Simulation summary

Within r²SCAN+rVV10, Ge(100)-(2×1) with one OH and one H on each dimer, all OH on the same side of the dimer row, after replacing 3.1 OH per nm² by F (A = 1.28 nm² per surface cell) (remark: from a provisional projection) is found to have a mean ICOHP for F-Ge pairs where the added F binds to 1 Ge of -6.80 eV and an average F–Ge ICOBI of added F atoms coordinated to 1 Ge of 0.67.